Computed values

ωB97X-D3(BJ) run on the gas-phase protolysis Al(CH3CH(CH3)O)(CH3)I + HI → Al(CH3CH(CH3)O)I2 + CH4 finished: entropy of activation at 298 K and 1 bar (singlet pathway, from separated reactants) = -161.4 J/(mol K), zero-point energy of the singlet transition state relative to the separated reactants = 1.1 kJ mol⁻¹
HSE06 hybrid DFT run on diamond (carbon), Al substitutional next to H in an interstitial position (Al_C–H_i), total magnetic moment 0 μB for q = 0 and 1 μB for q = -1 (remark: the pair isn't bound at some charges) finished: offset ΔQ of the potential energy curve minima for charge states 0 and -1 = 2.70 amu^½ Å, largest atomic displacement between the 0 and -1 charge states = 1.09 Å
r2SCAN meta-GGA run on non-crystalline Ga-Zn oxide of metal composition Ga:Zn = 1:1, Zn atom (neighbours O at 1.89, 1.94, 1.97 and 2.09 Å; nearest metal Zn at 2.90 Å; 3.49 Å from the defect) at an O vacancy (charge +2; the missing O was bonded to 1 Ga and 3 Zn; nearest metals Ga at 2.1 Å, Zn at 2.7 Å, Zn at 2.8 Å, Zn at 2.9 Å and Ga at 3.2 Å) (remark: not checked against measurements; a learned potential made the glass; includes a lasting rearrangement of the glass; without the cell's charged background, about 0.2 eV higher per unit of positive charge; with the core hole its sign may differ) finished: initial-state Zn 1s core-level binding energy shift relative to the Zn average in the defect-free film = -0.17 eV, initial-state Zn 1s core-level shift (CLS) from the same atom's binding energy in the pristine structure = 0.45 eV
rev-vdW-DF2//r2SCAN+rVV10 run on Cl-covered Au(111) at a coverage of 10.3 Cl atoms/nm², starting from the clean surface, removal of one surface atom as AuCl(g), periodic surface cell, 0.87 nm² in area (remark: not checked against measurements; a rebuilt layer, which a real surface needn't reach; an upper bound) finished: energy of removal at the most favourable site found, using surface ligands where any are needed = 2.58 eV
r2SCAN on HSE06 geometries run on zircon (ZrSiO4), P incorporated on the Si sublattice next to P incorporated on the Si sublattice (P_Si–P_Si), charge +1, spin 1/2, about Cs symmetry, nucleus: P with 4 O at 1.53 to 1.55 Å, part of the defect, 3.02 Å from the atom with the most spin (remark: this charge is never the stable one) finished: spin-up minus spin-down electron count in the atom's Voronoi cell = 0.000 electrons
r2SCAN+rVV10 run on amorphous TiSi2O6 network, one NO molecule, at one cell's bottleneck, in a ring of 2 Ti, 4 Si and 6 O atoms, centred 1.88 Å from the nearest atom of the undisturbed glass, closest contact N to O 2.46 Å (remark: not checked against measurements; a learned potential made the glass; the search can miss sites where the gas takes an electron or reacts; counted from a lower form of the glass) finished: Ea for diffusion (highest transition state on the easiest route through the glass vs. the most stable site) = 1.06 eV
r2SCAN meta-GGA run on m-zirconium(IV) oxide, Bi incorporated on the Zr sublattice (Bi_Zr), total magnetic moment 1 μB for q = 0 and 0 μB for q = -1 (remark: one charge is never the lowest (negative U); such energies were too low in their lab check) finished: vertical luminescence energy for conduction-band electron capture, initial defect charge 0 = 2.06 eV, vertical absorption energy for exciting an electron from the defect at charge -1 to the conduction band = 3.63 eV
ωB97M-V/SMD//B3LYP-D4 run on Si nitride Si-N scission by HF (SiF3-NHSiH3 cluster, aqueous phase), 1 M etchant, 4 more waters treated explicitly, associative channel (remark: this method missed its lab check) finished: relative free energy ΔG of the adduct INT3 at 25 °C with the separated reactants as reference = -57.3 kJ mol⁻¹, ΔG‡ of TS4 measured from the separated reactants at 25 °C (Si–N scission and H transfer) = -11.4 kJ mol⁻¹, G_rel of the product complex (25 °C, reference: infinitely separated reactants) = -60.5 kJ mol⁻¹